[r²SCAN] Pt: bulk modulus = 274 GPa; vs experiment: bulk modulus = 277 GPa (298 K)